First-principles data

polar orthorhombic (Pca21) HfO2 with Y on 12.5% of the cation sites, Ti on 6.25% of the cation sites and compensating vacancies on 3.12% of the O sites, stress-free, one quasi-random Hf26Y4Ti2O62 cell, single domain, axis 1 the long one and 3 along the polarization as counted from fluorite
functional: DFT-PBEsol
remark: not checked against measurements; the polar phase is strongly distorted
stiffness matrix element C44: 73 GPa
stiffness matrix element C55: 66 GPa
stiffness matrix element C66: 89 GPa

bixbyite yttrium(III) oxide, V_Y-mediated Al_Y diffusion, path: the lowest for long-range travel, charge -3
functional: DFT-r2SCAN
remark: a rival form or path lies close; not checked against measurements
ΔVm (> 0 if the migration barrier rises under compression): 6.6 Å^3
dE_m/dε for in-plane biaxial strain, (001) plane (ε > 0 in tension, min. over orientations): -145 meV/%
rate of change of the diffusion barrier with equibiaxial tensile strain in the (001) plane, highest value over orientations: 74 meV/%
min. dE_m/dε over orientations (uniaxial stress ∥ [110], tensile ε > 0): -83 meV/%
largest (most positive) strain coefficient of the migration energy among orientations, under uniaxial tension along [110]: 140 meV/%

the gas-phase dissociative electron attachment e⁻ + MgCl(OSiMe3) → MgCl⁻ + OSiMe3
functional: r²SCAN-D4//ωB97X-D3(BJ)
remark: not checked against measurements
thermodynamic energy threshold E_thr at 0 K: 3.30 eV

a-InGaZnO₄ model prepared by cooling at 3 K/ps, O atom (neighbours Ga at 1.81 Å (which has 4 O), Ga at 1.89 Å (6 O), In at 2.22 Å (6 O); 2.7 Å from the defect) at interstitial H (charge -1; as H on metal; nearest metals Zn at 1.6 Å, Ga at 2.0 Å, Zn at 2.2 Å, Zn at 2.8 Å and Ga at 2.9 Å)
functional: HSE06 on r²SCAN geometries
remark: such values missed their lab check; a learned potential made the glass; usually not the lowest form at this charge
¹⁷O C_Q: 5.83 MHz
EFG asymmetry parameter η: 0.86

elemental silicon-I, N_Si, uncharged, unpaired electrons: 1, N shifted off its ideal site, 1E20 defects per cm³
functional: HSE06 (partly with r²SCAN force constants) + T-matrix and Boltzmann transport
remark: the same calculation in r2SCAN missed its lab check; leaves out scattering by the defect's spin or reorientation; from a small supercell, whose images affect the defect strongly
lattice thermal conductivity suppression (1 − κL/κL,0) at 300 K: 47 %
Δ(1/κ) at 300 K: 5.0 m K/kW

S_Al at the NiAl(110)/α-quartz SiO₂(0001) coincidence interface with O-terminated SiO₂, one solute per 1.74 nm² of interface, lattice-matched at 15:8 surface cells with a 30° twist, mismatch strain of 2.9% and 0.8% taken up by SiO₂
functional: DFT-r2SCAN
remark: not checked against measurements; an idealized interface, with no sites tried inside the SiO2; the partner has distorted; a lower, rearranged form isn't counted; the solute relaxes over 1 Å off that site
minimum segregation energy over all sites, relative to a substitutional site in bulk NiAl (negative if bound): -2.74 eV

H₂O₂ on an initially clean (100) surface of TiN, molecularly adsorbed at 0.86 per nm²
functional: RPBE
remark: at best metastable, as a reacted form is lower in r2SCAN+rVV10
min. d(O–Ti), adsorbate O to surface Ti: 2.40 angstrom

Mo₂SbS₂ (space group P2₁/m, no. 11), r2SCAN-optimized geometry with lattice parameters b < a < c
functional: PBEsol + Boltzmann transport with a constant relaxation time
remark: the same calculation in r2SCAN missed its lab check on Hall coefficients for a constant mean free path; so anisotropic that a polycrystal's value can lie far from the mean
low-field ordinary Hall constant at 295 K, averaged over field directions (positive if hole-like): 1.51 ×10⁻¹⁰ m³/C